Simulation summary

A vacancy on the Al sublattice in Ru2Al3 (space group I4/mmm) (Al 2a site) was studied in RPBE + defect scattering theory (remark: not checked against measurements), where its Δρ_0,avg/c in the dilute limit equals 24.3 μΩ cm per at.%.